Calculated properties

- MnPtCu2 in I4/mmm: PBEsol theoretical bandgap 0.0 eV
- GeS2Se2Si in C2: HSE06 theoretical bandgap 2.9 eV